## β-gallium mononitride, -3% isotropic strain within the (110) plane
r2SCAN results
strain energy: 28.49 meV per atom
mean in-plane stress σ_∥ (positive = tensile): -13.38 GPa

## FrCs₄HBr₄ (space group #87), uniaxial strain ∥ [100]: +3%, transverse dimensions constant
PET-MAD-S 1.6 (machine-learned potential) results
minimum optical phonon frequency ω_min at the Γ point (imaginary modes negative): -48.45 cm-1

## CdSiN₂ (space group #122), -2.4% isotropic strain within the (001) plane
HSE06 results
remark: without LO-TO splitting
highest-frequency Γ mode without LO–TO splitting: 941 cm-1

## CaRhNiGe2 (space group I-4m2)
PBEsol results
bulk modulus B_0: 105 GPa

## HgCd2ZnTe4 (space group I-4)
HSE06 results
calculated band gap: 1.21 eV

## ZrIrZnIn (space group F-43m), -1% uniaxial strain along [110]
PET-OMat-S (machine-learned potential) results
minimum optical phonon frequency ω_min at the Γ point (imaginary modes negative): 94.64 cm-1

## Mg₂InSbN₄ (space group #31)
optB88-vdW results
calculated band gap: 1.15 eV

## WC-type molybdenum monophosphide
PBEsol+DMFT results
largest lasting magnetic moment of any d shell in the paramagnetic regime: 0.000 μ_B
highest instantaneous on-site magnetic moment of the d electrons: 1.717 μ_B
QP mass enhancement: 1.092

## RuPdAl2 (space group P4/mmm)
PET-OMAD-S (machine-learned potential) results
remark: doubtful: the cell and its end members may not have kept one structure
formation energy referenced to the Pm3̄m phases of PdAl and RuAl: -83.01 meV per atom

## Rh4As4SO3 (space group Cm)
HSE06 results
m_e*: 0.79 mₑ

## Cu3Si (space group Pm-3m)
HSE06 results
cell volume per atom: 12.0 Å³ per atom

## La₂Rh₃Zn (space group #166)
r2SCAN+SOC results
cell volume per atom: 18.9 Å³ per atom

## CsRbSn2Br6 (space group R32)
LDA results
cell volume per atom: 35.3 Å³ per atom

## FeNi₃B₂ (space group #42)
PBEsol results
remark: not the ground state; without LO-TO splitting
highest-frequency Γ mode without LO–TO splitting: 517 cm-1

## Ba₂InO₃Br (space group #129), +1% isotropic strain within the (001) plane
evGW@r2SCAN results
calculated band gap: 3.59 eV

## Ba2Sb2Se5 (space group P21/c)
MACE-MPA-0 (machine-learned potential) results
bulk modulus B_0: 21 GPa